{"formula": "In-As bond-breaking step in wet etching of InAs (modeled by the In(OH)₂(H₂O)-AsH₂ cluster) by liquid water", "case": "1 further explicit water, in pure water, hydrolysis", "xc": "B3LYP-D4/C-PCM", "remark": "this method missed its lab check; the metal has fewer neighbors than in many solids, so may react far more easily than its film; the metal may hold too few waters; ωB97M-V's barriers on metals are below measured ones", "Gibbs energy rise at 25 °C (between the two points that set ωB97M-V's barrier) [kJ/mol]": 93.9}
{"formula": "H₃PO₄-mediated Si–N bond scission by water at the SiF₂-NH unit of the SiF₂NH(SiH₂NH)₂ ring (silicon nitride cluster model, aqueous phase)", "case": "explicit solvation by 3 further H2O, 1 mol dm⁻³ etchant, by an associative mechanism", "xc": "B3LYP-D4/C-PCM", "remark": "this method missed its lab check; ωB97M-V's Si-N barriers are far below those from measured etch rates", "Gibbs energy rise at 25 °C (between the two points that set ωB97M-V's barrier) [kJ/mol]": 60.0}
{"formula": "wet-etch step in which H₃PO₄ in water breaks the Ge-O bond of the GeO₂ cluster model Ge(OH)₃-OGe(OH)₃", "case": "explicit solvation by 6 further H2O, 1 mol dm⁻³ etchant, by an associative mechanism", "xc": "B3LYP-D4/C-PCM", "remark": "this method missed its lab check; B3LYP-D4 and ωB97M-V disagree, so the saddle may be misplaced", "Gibbs energy rise at 25 °C (between the two points that set ωB97M-V's barrier) [kJ/mol]": 7.5}
{"formula": "the aqueous cleavage of the Zn-O bond of Zn(OH)(H2O)2-OSn(OH)3 (a cluster model of an oxide of In, Ga, Zn or Sn, such as IGZO or ITO) by oxalic acid", "case": "3 further explicit waters, etchant at 1 mol/L, a path on which the metal first binds the new group", "xc": "B3LYP-D4/C-PCM", "remark": "this method missed its lab check; the metal has fewer neighbors than in many solids, so may react far more easily than its film; the metal may hold too few waters; ωB97M-V's barriers on metals are below measured ones; forms with a further bridge, which can be much lower, were left out", "Gibbs energy rise at 25 °C (between the two points that set ωB97M-V's barrier) [kJ/mol]": 21.0}